At the r2SCAN level, BZT (Ta<sub>2</sub>ZnBa<sub>3</sub>O<sub>9</sub>) shows a hole self-trapping energy of 0.55 eV and a depth of the self-trapped hole's level of 1.84 eV. At the the study of a defect (r2SCAN+rVV10, against HSE06's band edges) level, H<sub>i</sub> in NbTeI<sub>3</sub> in P2/c shows a defect's formation energy in mid-gap, under the growth that favours it of 1.51 eV and a formation energy of interstitial H⁺ at the valence-band top of 1.11 eV. At the the study of a defect (r2SCAN, against HSE06's band edges) level, K<sub>Ra</sub> in PaInRa<sub>2</sub>O<sub>6</sub> in Fm-3m shows a defect's formation energy in mid-gap, under the growth that favours it of -0.56 eV. According to r2SCAN, Al<sub>2</sub>Co<sub>4</sub>NaAs<sub>2</sub> in P4/mmm has a shear modulus of 71 GPa and a Young's modulus of 164 GPa. At the r2SCAN+rVV10 level, TaAuCuAgTe<sub>4</sub> in P-42m shows a bulk modulus of 30 GPa. At the r2SCAN level, orthorhombic GdKF<sub>4</sub> (remark: the magnetic order is undecided) shows a largest atomic moment of 6.86 μB, a magnetisation of 0.95 T and a lead of parallel spins over the best other order of 0.0 meV per magnetic atom. According to r2SCAN, BaTh5P6 in P-3m1 has a surface energy of the lowest termination of the easiest face of 0.83 J/m² and a work function of the lowest termination of the easiest face of 2.82 eV. At the r2SCAN level, BiGa<sub>16</sub>As<sub>15</sub> in P-4m2 shows an electronic permittivity by r2SCAN of 12.32. At the r2SCAN level, the PtMgBa (001) surface in P4/nmm shows a surface energy of 0.21 J/m2. According to PBEsol, dilute-limit O incorporation in Hf<sub>2</sub>Sc<sub>6</sub>N<sub>7</sub> in P-3m1 has a heat of solution of O on N's site of -7.39 eV, a heat of solution of O on N's site at saturation of -0.77 eV and a change of volume by one atom of O on N's site of -0.9 Å³. According to r2SCAN, Tl2TiNb12O33 in Cmmm has a magnetic moment of 0.00 μB/atom. At the r2SCAN level, Cd<sub>2</sub>IrRh<sub>4</sub>SiB<sub>2</sub> in P4/mbm shows a magnetic moment of 0.00 μB/atom. At the HSE06+D3 level, ordered Mg<sub>0.75</sub>Cd<sub>0.25</sub>Te in Pmn2<sub>1</sub> shows a formation energy of -0.84 eV/atom. According to r2SCAN, Os<sub>3</sub>Ti<sub>2</sub>Si in P-3m1 has a magnetic moment of 0.00 μB/atom. At the r2SCAN+rVV10 level, Al<sub>2</sub>CdSiAs<sub>4</sub> in I-4 shows a volume of 23.2 Å³/atom. At the r2SCAN+rVV10 level, TaIn<sub>3</sub>Se<sub>4</sub> in I-43m shows a magnetic moment of 0.00 μB/atom. At the r2SCAN+rVV10 level, BiMg2O2(PO4) in Cmcm shows a density of 5.27 g/cm³, an energy above competing phases of -1 meV/atom and a cohesive energy of 5.21 eV/atom. According to r2SCAN+rVV10, the Ga<sub>2</sub>Se<sub>2</sub>S (0001) surface in R3m (remark: may be polar) has a surface energy of 0.22 J/m2. According to rev-vdW-DF2, RhSc<sub>2</sub>Te<sub>6</sub> in P-31m has a computed band gap of 0.00 eV. At the r2SCAN+rVV10 level, SrGeTe<sub>2</sub> in P4/mmm shows a computed least direct gap of 1.00 eV. According to r2SCAN, the TaHfBa<sub>2</sub>O<sub>6</sub> (210) surface in Fm-3m has a surface energy of 1.28 J/m2. According to r2SCAN, O<sub>i</sub> in Fe<sub>8</sub>Sr<sub>11</sub>BaO<sub>24</sub> in C2/m has a volume that one added O atom takes up of -0.8 Å³, a change of the cell's net moment with one O atom added of 1 μB and a size of the change of volume on adding one O atom of 0.8 Å³. According to r2SCAN, ordered NbSe<sub>1.5</sub>S<sub>1.5</sub> in P-1 has a bulk modulus of 30 GPa. According to r2SCAN, Ta<sub>3</sub>B<sub>4</sub>As<sub>2</sub> in Immm has a volume of 13.0 Å³/atom. At the r2SCAN+rVV10 level, K19BaO(CN2)8F3 in C2 shows a computed band gap of 3.67 eV. According to r2SCAN, Sc<sub>2</sub>CsSe<sub>3</sub> in P-3m1 has a shear modulus of 32 GPa and a Young's modulus of 81 GPa. At the r2SCAN level, PaHoO<sub>4</sub> in R-3m shows a formation energy of -4.04 eV/atom. According to r2SCAN, TaAlKO<sub>3</sub>F<sub>3</sub> in I2<sub>1</sub>2<sub>1</sub>2<sub>1</sub> has a density of 4.52 g/cm³, an energy above competing phases of 44 meV/atom and a cohesive energy of 5.93 eV/atom. According to r2SCAN, ZnCaO<sub>2</sub> in Pnma has a magnetic moment of 0.00 μB/atom. At the HSEsol level, Sn<sub>5</sub>ZnHg<sub>6</sub>Cu<sub>11</sub>BTe<sub>24</sub> in P1 shows a formation energy of -0.23 eV/atom. According to r2SCAN, Ta<sub>4</sub>Ir<sub>4</sub>LaSr<sub>7</sub>O<sub>24</sub> in R3 has a magnetic moment of 0.00 μB/atom. At the r2SCAN level, the Pt<sub>4</sub>Ni<sub>28</sub>Ge<sub>30</sub>BAs (001) surface in P1 (slab: large) shows an adsorption energy of H2O by r2SCAN of -0.50 eV, an adsorption energy of NH3 by r2SCAN of -1.26 eV and an adsorption energy of H2O less that of NH3 by r2SCAN of 0.76 eV.